## La₂Ir₃CuZn₄ (space group #115), on the lattice of La2Ir3CuAl4
LDA results
N(E) within ~0.2 eV of E_F: 0.409 states/eV per atom